Calculated properties

- SnSiGe2 (Amm2), Sb substituting for Si, 1 in 8: r2SCAN (remark: doubtful) ΔE_sub 0.6 eV
- Zr2Co2Cu (#127), (101)-oriented surface, 12.2 Å film: vdW-DF2 (remark: doubtful: it includes the strain energy of another functional's geometry) γ_surf 1.5 J/m^2
- ordered CsMg0.5Cd0.5P (#115), neutral F interstitial, 24-atom cell: r2SCAN maximum change in position of a host atom 0.069 angstrom
- ordered AlP0.25As0.5Sb0.25 (#38), neutral Al vacancy defect (next to 2 As and 2 P), 32-atom cell, from the pure elements: PBEsol defect formation enthalpy ΔH_f 3.9 eV
- InGa3N2As2 (Cmm2), neutral Ga vacancy (site 1 of 2), 32-atom cell: r2SCAN (remark: doubtful: the result may have an error that comes from the set-up or the analysis) average outward displacement of the defect's nearest neighbors 0.411 angstrom
- TaMoW2B2 (#65): PBEsol cell volume per atom 12 A^3/atom
- Ta2MnOs (#123): PBEsol cell volume per atom 15 A^3/atom
- ordered GaAs0.75Sb0.25 (#121): HSE06 calculated width of the largest electronic gap close to E_F 1.016 eV, calculated E_gap (HOMO-LUMO) 1.016 eV; vs observed: GaAs0.75Sb0.25 (alloy, F-43m): band gap 1.08 eV (film, 300 K, photoemission)
- Y4Zn4AlPb (#83): PBEsol highest Gamma-point phonon wavenumber of the calculated cell 232.6 cm^-1, mixing enthalpy with respect to P4/mbm Y2Zn2Pb and P4/mbm Y2Zn2Al -11.54 meV atom⁻¹
- Hf6CoPd2 (#38): PET-OMat-S (machine-learned potential) formation energy from the elements -0.4 eV/atom
- Pt3PdTe8 (#12), P-on-Te substitution (site 1 of 3), 1 in 24: HSE06 (remark: doubtful: the cells may differ in a second way, such as a distortion that only some of them made, so their differences needn't come from the stated change) near-Fermi-level density of states (DOS, window half-width ≈ 0.4 eV) 0.247 states/eV per atom
- MgLa3Al2 (#123), Zn-on-Al substitution, 1 in 8: PBEsol near-Fermi-level density of states (DOS, window half-width ≈ 0.4 eV) 0.776 states/eV per atom
- Si3GeO8 (P21212): HSE06 calculated electronic band gap 6.9 eV
- LiLa2SbO6 (P21/c), neutral H interstitial, 40-atom cell, from the pure elements: HSE06 (remark: doubtful: it includes the strain energy of another functional's geometry) defect formation enthalpy ΔH_f 2.2 eV
- Hf4CuZn3 (#123), neutral Hf vacancy defect (14-fold site), 32-atom cell: PBEsol near-Fermi-level density of states (DOS, window half-width ≈ 0.4 eV) 0.764 states/eV per atom
- ScHf3Pt2 (#26): PBEsol bulk modulus B_0 141 GPa
- Co4Ni3 (#176): HSEsol calculated electronic band gap 0.0 eV
- In4Ga3As2Sb5 (P1), neutral As vacancy (next to 4 Ga and 2 In), 28-atom cell, from the pure elements: r2SCAN (remark: doubtful: it includes the strain energy of another functional's geometry) defect formation enthalpy ΔH_f 0.5 eV
- CoAu3Ni3 (#44): PET-OMat-S (machine-learned potential) cell volume per atom 14 A^3/atom
- TiSnS4 (#82), Ga-on-Ti substitution, 1 in 5: r2SCAN net magnetic moment of the simulation cell (spin only) 0.999 μB, maximum atom-resolved spin moment 0.111 μB
- NbWV2S5Te3 (#6): LDA (remark: doubtful) formation energy from the elements -0.8 eV/atom
- MgY2Ag (#123): HSE06 near-Fermi-level density of states (DOS, window half-width ≈ 0.2 eV) 0.734 states/eV per atom, mean carrier speed at the Fermi energy 4.171 10⁵ m/s
- MnFe2CoNi2 (#99), (110)-oriented surface, 5.2 Å film: HSE06 vacuum work function 4.3 eV
- Rb3WO3F3 (#146), P-on-O substitution, 1 in 9: PBEsol ΔE_sub 5.7 eV
- Ga7P3As3Sb (#44), Fe-on-Ga substitution (site 7 of 7), 1 in 14: r²SCAN+rVV10 (remark: doubtful: the moment doesn't fit the electron count, so bands are partly filled on this k-mesh) net magnetic moment of the simulation cell (spin only) 4.874 μB, maximum atom-resolved spin moment 3.572 μB
- BaZnAlSi2 (#119), (100)-oriented surface, 8.9 Å film: r²SCAN+SOC near-Fermi-level density of states (DOS, window half-width ≈ 0.2 eV) 0.253 states/eV per atom
- Ta4Co5 (I4/mmm), (100) surface, 12.0 Å film: HSE06 (remark: doubtful: it includes the strain energy of another functional's geometry) γ_surf 3.2 J/m^2
- VSe2 (#194): r²SCAN+D3(BJ) calculated electronic band gap 0.0 eV
- SrZn (#62): optB88-vdW near-Fermi-level density of states (DOS, window half-width ≈ 0.2 eV) 0.889 states/eV per atom
- CsAsH (#12), (010)-oriented surface, 8.5 Å film: MS0 valence band maximum below the vacuum level 2.6 eV
- MgZn6Ga2 (#71): r2SCAN unit cell dimension a 3.052 angstrom, lattice parameter b 7.443 angstrom, c 12.82 angstrom, crystal density 6.340 g/cm³, average distance from each atom to its closest neighbor 2.581 angstrom, shortest nearest-neighbor distance 2.518 angstrom
- Rb2Cd5As4 (Cmcm): r²SCAN+D3(BJ) calculated width of the largest electronic gap close to E_F 0.218 eV, calculated E_gap (HOMO-LUMO) 0.218 eV